First-principles data

## organosilicate glass (SiCOH) with CH3/Si = 2/3 (Si27C18O45H54 model), one HF molecule, most stable site in a single supercell, center 1.47 Å from the nearest unperturbed host atom, shortest guest–host distance d(H–O) = 1.62 Å
r2SCAN+rVV10 results
remark: not checked against measurements; the glass is a bond-switching model
E_sol (vs. free gas, < 0 if bound): -0.58 eV
zero-point energy (ZPE) contribution to the energy of solution: 0.07 eV

## monoclinic gallium oxide, O interstitial next to an O interstitial, charge +1, spin 1/2, about C1 symmetry, nucleus: Ga with 4 O at 1.79 to 2.03 Å, 2.41 Å from the atom with the most spin
HSE06 results
remark: this charge is never the stable one; the isotropic part lacks core polarization
⁶⁹Ga A-tensor eigenvalue of least magnitude: -6.28 MHz
middle principal value of A(⁶⁹Ga) by magnitude: -9.47 MHz
gallium-69 hyperfine parameter along the principal axis of strongest coupling: -10.2 MHz

## adsorbate-free W (110) facet, surface W atom (bonded to 10 W, and to N and C of the adsorbate; 0.1 Å above the adsorbate-free surface's top heavy atom; one of 2 alike) beside intact adsorbed 1,3-dimethylimidazol-2-ylidene, at a coverage of 0.88/nm²
PBEsol ΔSCF on r2SCAN+rVV10 geometries results
remark: its lab check passed, but had no case like this
BE(W 4f7/2) relative to the Fermi edge with single-line experimental calibration: 31.48 eV
ΔBE(W 4f7/2) vs. the substrate peak: 0.09 eV

## reaction Al(Me-amd)(CH3)2* → Al(CH3)2* + Me-amd* on Ru(0001), Me-amd: N,N'-dimethylacetamidinate
rev-vdW-DF2 results
TS Al···N distance (bond cleavage): 2.63 angstrom
magnitude of the imaginary frequency at the transition state in the rigid-slab approximation: 136 cm^-1
Q_ads^TS (Bader, net): 0.33 e
ZPE difference between transition state and initial state: 0.01 eV

## atomic Cl adsorbed on Si(111), with one Cl on each top Si atom, surface coverage 0.87 /nm²
r2SCAN+rVV10 results
remark: a bond of the surface opens
energy cost of deforming the surface to its adsorbed geometry: 2.56 eV
interaction energy of the deformed adsorbate and surface: -2.99 eV
nonlocal correlation contribution to the adsorption energy (dispersion): -0.20 eV
ZPE change on adsorption: 0.04 eV
highest harmonic wavenumber of the adsorbate: 535 cm^-1

## vacuum-separated HfO2 (010) slab containing 5 cation planes and constructed from the antipolar orthorhombic structure (space group Pbca), bare slab, Miller indices for a 10.0 × 5.2 × 5.0 Å cell
r2SCAN+rVV10 results
remark: not checked against measurements
surface stress along the 5.04 Å cell edge (tensile positive): -2.26 N/m
surface stress perpendicular to the 5.04 Å cell edge (tensile positive): -4.47 N/m
surface shear stress magnitude along the 5.04 Å cell vector: 0.00 N/m

## t-Hf0.5Zr0.5O2 (100) slab in vacuum (P42/nmc, 8 cation layers), indices in the a, b, c = 3.6, 3.6, 5.2 Å setting, Hf/Zr alternating plane by plane, after adsorption of 3 H2O per side per 37 Å² cell
r2SCAN+rVV10 results
remark: not checked against measurements; it may have no barrier to the lower form; some molecules are loosely bound and turn easily; sensitive to the arrangement of H; only metastable; the k-mesh can miss a band edge
electron affinity (EA) based on the bulk conduction band edge, averaged over the top and bottom surfaces: 1.83 eV

## bulk NiCl2 (R-3m), etch reaction NiCl2(s) + 2 HI(g) → NiI2(g) + 2 HCl(g)
rev-vdW-DF2//r2SCAN+rVV10 results
remark: only r2SCAN+rVV10 has a lab check's verdict
net reaction energy per atom removed: 1.49 eV

## a-InGaZnO4, In atom (neighbours O at 2.09, 2.17, 2.25, 2.26 and 2.50 Å; nearest metal Zn at 3.22 Å; 2.15 Å from the defect) with the most spin in its sphere at an O vacancy holding one H (charge 0; as H on metal; the missing O was bonded to 2 In, 1 Ga and 1 Zn; nearest metals In at 1.9 Å, In at 2.1 Å, Zn at 2.2 Å, Ga at 3.3 Å and Ga at 3.4 Å)
r2SCAN results
remark: a learned potential made the glass; it may ionize in a larger cell; this form is never the stable one in HSE06
s-orbital spin population in the atom's PAW sphere: 0.115 electrons
np↑ − np↓ within the atomic PAW sphere: 0.075 electrons
d-projected spin population within the atomic PAW sphere: 0.005 electrons

## isolated neutral N–Sr atom pair, lowest state found, referenced to the free atoms
scalar-relativistic r2SCAN results
remark: not checked against measurements
pair interaction energy at an interatomic distance of 1 Å: 41.72 eV
pair interaction energy at an interatomic distance of 1.1 Å: 24.41 eV
pair interaction energy at an interatomic distance of 1.2 Å: 14.15 eV
pair interaction energy at an interatomic distance of 1.3 Å: 7.994 eV
pair interaction energy at an interatomic distance of 1.4 Å: 4.198 eV
pair interaction energy at an interatomic distance of 1.5 Å: 1.764 eV

## gaseous Ir(EtCp)(CO)⁺, doublet, cation of: carbonyl(ethylcyclopentadienyl)iridium
ωB97X-D3(BJ) results
Hirshfeld charge of the iridium atom: 0.33 e
Hirshfeld charge on the EtCp ligand: 0.54 e
total Hirshfeld charge of the carbon monoxide ligand: 0.13 e
Ir Hirshfeld spin population: 0.61
Hirshfeld spin population on the ethylcyclopentadienyl ligand: 0.28
Hirshfeld fragment spin population ρ_spin of the carbonyl ligand: 0.12

## H interstitial in 1:1:4 (In:Ga:Zn) amorphous In-Ga-Zn oxide, 156-atom cell, configuration 4
HSE06 (relaxed in HSE06) + transition-state theory with r2SCAN prefactors results
remark: a learned potential made the glass; the activation energy is too high, to judge by measurements
log₁₀ D_eff (cm² s⁻¹) at 100 °C, accounting for trapping in charge state -1, with the Fermi level at the conduction-band minimum: -15.8
log₁₀ D_eff (cm² s⁻¹) at 200 °C, accounting for trapping in charge state -1, with the Fermi level at the conduction-band minimum: -12.7
log₁₀ D_eff (cm² s⁻¹) at 300 °C, accounting for trapping in charge state -1, with the Fermi level at the conduction-band minimum: -10.8
log₁₀ D_eff (cm² s⁻¹) at 400 °C, accounting for trapping in charge state -1, with the Fermi level at the conduction-band minimum: -9.4

## an isolated pair of neutral He and Rh atoms, lowest electronic state found, spin-unrestricted
scalar-relativistic Hartree-Fock results
remark: unlike r2SCAN's
difference between the numbers of majority- and minority-spin electrons at 1.4 Å: 3
difference between the numbers of majority- and minority-spin electrons at 1.5 Å: 3
difference between the numbers of majority- and minority-spin electrons at 1.6 Å: 3
difference between the numbers of majority- and minority-spin electrons at 1.8 Å: 3

## gaseous TaCl4(NHEt)
PBE0-D3(BJ) results
dipole moment: 3.34 D
E(HOMO): -8.21 eV
theoretical H-L gap: 4.99 eV
vibrational zero-point energy: 231.4 kJ mol⁻¹
standard entropy S° at 298 K: 474 J/(mol K)
harmonic wavenumber of the most intense infrared absorption: 361 cm^-1

## the gas-phase reaction TiCp2Me2 → TiCp2Me + Me
PBE0-D3(BJ) results
bond dissociation enthalpy at 298 K: 165.6 kJ mol⁻¹
ΔrS(298 K, 1 bar): 181 J/(mol K)

## NH2 overlayer on Rh(111), 1.01 nm² of surface per periodic cell
r2SCAN+rVV10//rev-vdW-DF2 results
remark: the surface itself rearranges; at best metastable in rev-vdW-DF2; a forced packing, past saturation; lies above a mixture of thinner and denser layers in rev-vdW-DF2; the slab's lower magnetic state isn't used
ΔEf per adsorbate at 13.9 nm^-2 vs. NH3(g) and H2(g), mean: 0.42 eV